DFT results

According to PBEsol, TiAg (P-6m2, #187) ((1,1) superlattice) has a density of states within about 0.4 eV of the Fermi energy of 1.163 states/eV per atom, an unscreened plasma energy averaged over polarisation directions of 4.424 eV, an ω_p (basal plane) of 4.409 eV, an intraband plasma frequency ω_p (E ∥ c) of 4.454 eV, a ρ × λ (directional average) of 8.218 10⁻¹⁶ Ω m² and a basal-plane ρλ of 8.331 10⁻¹⁶ Ω m².
At the SCAN+rVV10 level, InGa2AlSb4 (C2/m, #12) shows a formation energy of 0.06 eV per atom.